compound & space group & case & method & remark & result \\
\hline
orthorhombic ordered W0.75Mo0.25O3 & Pmmm & biaxial ε_∥ = -1.6%, (010) plane & r2SCAN meta-GGA & - & distance from W to its farthest first-shell neighbor 1.902 Å; perpendicular strain ε_⊥ along the (010) normal 1.254 % \\
HfTaW2C4 & C2/m & +0.8% biaxial strain in the (001) plane & r2SCAN meta-GGA & - & distance from W to its farthest first-shell neighbor 2.347 Å; perpendicular strain ε_⊥ along the (001) normal -0.459 % \\
W3MoSe4Te4 & Pm & -1.5% biaxial strain in the (001) plane & r²SCAN+D3(BJ) & - & distance from W to its farthest first-shell neighbor 2.851 Å; perpendicular strain ε_⊥ along the (001) normal 1.341 % \\
orthorhombic WTi3O8 & Immm & biaxial ε_∥ = +1.2%, (001) plane & r2SCAN meta-GGA & - & distance from W to its farthest first-shell neighbor 1.993 Å; perpendicular strain ε_⊥ along the (001) normal -0.605 % \\
MnP-type tungsten monophosphide & Pnma & uniaxial strain ε = +1.5% along [010] & r2SCAN meta-GGA & - & distance from W to its farthest first-shell neighbor 2.556 Å; avg. transverse strain ε_T -0.326 % \\
WAlO4 & C2/m & +3% biaxial strain in the (100) plane & HSE06 hybrid DFT & - & distance from W to its farthest first-shell neighbor 2.053 Å; perpendicular strain ε_⊥ along the (100) normal -2.844 % \\
W4Te7S & Pm & -0.75% biaxial strain in the (001) plane & r²SCAN+D3(BJ) & - & distance from W to its farthest first-shell neighbor 2.888 Å; perpendicular strain ε_⊥ along the (001) normal 0.695 % \\
orthorhombic MnRh2WO8 & Cmmm & biaxial ε_∥ = -3.6%, (100) plane & r2SCAN meta-GGA & - & distance from W to its farthest first-shell neighbor 1.928 Å; perpendicular strain ε_⊥ along the (100) normal 1.705 % \\
monoclinic Zr2W2N3 & C2/m & uniaxial strain ε = +0.8% along [100] & r2SCAN meta-GGA & - & distance from W to its farthest first-shell neighbor 2.159 Å; avg. transverse strain ε_T -0.236 % \\
Sr2MnWO6 & P21/c & +2.4% biaxial strain in the (100) plane & HSE06 hybrid DFT & not the ground state & distance from W to its farthest first-shell neighbor 1.927 Å; perpendicular strain ε_⊥ along the (100) normal -1.772 % \\
W2S3 & P21/m & +0.5% biaxial strain in the (001) plane & r2SCAN meta-GGA & - & distance from W to its farthest first-shell neighbor 2.823 Å; perpendicular strain ε_⊥ along the (001) normal -0.328 % \\